Simulation summary

| crystal | symmetry | case | theory | remark | surface energy σ [J/m2] |
|---|---|---|---|---|---|
| Ta3NbV(100) surface | C2/m | 13.2 Å film | r²SCAN+SOC | doubtful: it includes the strain energy of another functional's geometry | 2.78 |